[vdW-DF-C09] CdBa2P2 (100) (Cmc21), thickness t = 8.9 Å: ionization potential = 2.97 eV
[r2SCAN+D4] Ga2TeS, isolated sheet: ionization potential = 5.75 eV
[DFT (LDA)] ZrTeS4, isolated sheet: ionization potential = 6.36 eV
[HISS] KNCO (R3m), (11-20) surface, 12.5 Å film: ionization potential = 7.12 eV
[DFT-r2SCAN] In3PAs2 (I-4m2), (100) surface, 6.4 Å film: ionization potential = 5.20 eV
[MGGAC] InSbTe2 (11-20) (R3m), thickness t = 10.7 Å: ionization potential = 4.30 eV
[DFT-HSE06] Sn5STe4 (R-3m), (11-20) surface, 4.4 Å film: ionization potential = 4.89 eV
[DFT-HSE06] Ca3TaN3 (Cmcm), (001) surface, 12.7 Å film: ionization potential = 3.32 eV
[DFT-HSE06] KBH4 (P42/nmc), (001) surface, 6.5 Å film: ionization potential = 7.56 eV
[r2SCAN+D4] Zn2Hg2STe3 (010) (Cm), thickness t = 10.8 Å: ionization potential = 5.42 eV
[r2SCAN+D3(BJ)-ATM] AlRbO2 (110) (I-42d), thickness t = 4.0 Å: ionization potential = 4.66 eV
[DFT-HSE06] MoSeTe (Imm2), isolated sheet, 1L nanosheet: ionization potential = 5.38 eV